crystal & space group & case & method & mean outward relaxation of the nearest neighbours around the defect [Å] & largest host-atom relaxation distance [Å] \\
\hline
CN$_3$Zr$_6$ & R3, no. 146 & neutral N vacancy (V$_{N}$) (site 1 of 3), 30-atom host supercell & DFT-PBE & 0.067 & 0.085 \\